r²SCANh run on Cd4HgZnSe6 (P3m1, No. 156), Ag replacing Cd (Ag_Cd) (site 3 of 4), 1 in 16 (remark: doubtful: a missing or small moment may come from starting with too little spin, or none) finished: theoretical widest gap near the Fermi level = 0.777 eV, theoretical gap between filled and empty levels = 0.000 eV, net spin moment of the cell = 0.000 μB, largest spin moment on one atom = 0.000 μB
B3PW91 run on LiScPb2O6 (R3, No. 146) finished: theoretical widest gap near the Fermi level = 2.556 eV, theoretical gap between filled and empty levels = 2.556 eV
HSE06 run on Ta2Cr2O11 (R-3m, No. 166), H replacing O (H_O) (site 3 of 3), 1 in 22 (remark: doubtful) finished: theoretical widest gap near the Fermi level = 1.997 eV
HSE06 run on InGa4Al3Sb8 (R3m, No. 160), Cd replacing Ga (Cd_Ga) (site 4 of 4), 1 in 16 (remark: doubtful) finished: theoretical widest gap near the Fermi level = 0.710 eV
r²SCANh run on Tl2GeF6 (Fm-3m, No. 225) finished: theoretical widest gap near the Fermi level = 5.971 eV, theoretical gap between filled and empty levels = 5.971 eV
HSE06 run on TlIO3 (R3m, No. 160), neutral I on the Tl site (I_Tl), 45-atom cell finished: theoretical widest gap near the Fermi level = 2.501 eV, theoretical gap between filled and empty levels = 1.113 eV, net spin moment of the cell = 2 μB, largest spin moment on one atom = 1.310 μB
vdW-DF-C09 run on YCuSe2 (P2_1/c, No. 14) finished: theoretical widest gap near the Fermi level = 0.952 eV, theoretical gap between filled and empty levels = 0.952 eV
MN12-SX run on W2S2SeTe (P3m1, No. 156) finished: theoretical widest gap near the Fermi level = 0.205 eV, theoretical gap between filled and empty levels = 0.205 eV
HSE06 run on SrSc2O4 (Cmcm, No. 63), La replacing Sr (La_Sr), 1 in 6 finished: theoretical widest gap near the Fermi level = 4.173 eV, theoretical gap between filled and empty levels = 0.000 eV
HSE06+D3(BJ) run on SbBrCl3 (P1) (remark: doubtful) finished: theoretical widest gap near the Fermi level = 2.344 eV
HSE06 run on Ca3Sn2O7 (Cmc2_1, No. 36) finished: theoretical widest gap near the Fermi level = 4.469 eV, theoretical gap between filled and empty levels = 4.469 eV
HISS run on YScN2 (Cmmm, No. 65), P replacing N (P_N) (site 4 of 4), 1 in 24 finished: theoretical widest gap near the Fermi level = 1.275 eV, theoretical gap between filled and empty levels = 1.275 eV